At the r²SCAN level, Ru replacing Si at the (101) twin boundary in NiSi with the MnP structure (most stable site, one solute atom per 1.01 nm²) shows a d_min(Ru-Si) at the Ru solute of 2.41 Å, a d_min(Ru-Ni) at the Ru solute of 2.66 Å, a net atomic charge of the Ru solute (Bader) of -0.37 e and a Ru solute Voronoi volume of 14.8 Å3.